Calculated properties

Calculations on heavily indium-doped 3C-SiC (F-43m, doping concentration 3.0×10²¹ cm⁻³, 6.25% C-site substitution) (periodic charge-neutral doping, pristine r2SCAN lattice constants, SOC not included) with TASK on r²SCAN geometries (remark: not checked against measurements; the valence band edge is ill-defined) yield a theoretical mean energy of the In p level in the gap (above the valence band edge) of 1.49 eV, a theoretical bottom of the In p level in the gap (above the valence band edge) of 0.99 eV, a theoretical top of the In p level in the gap (above the valence band edge) of 1.97 eV, a filling of the In p level in the gap of 85 % and a share on In of the In p level in the gap of 32 %.